Simulation summary

compound	symmetry	case	theory	Seebeck coefficient at 300 K (doping 1e+18 per cm³) [μV/K]	Seebeck coefficient at 300 K (doping 1e+19 per cm³) [μV/K]	Seebeck coefficient at 300 K (doping 1e+20 per cm³) [μV/K]	Seebeck coefficient at 300 K (doping 1e+21 per cm³) [μV/K]
La3ONS2	C2/m	positive charge carriers (holes)	r2SCAN+SOC	716	518	323	143
scandium oxide (Sc2O3)	R-3c	negative charge carriers (e⁻)	HSE06+SOC	-747	-549	-352	-169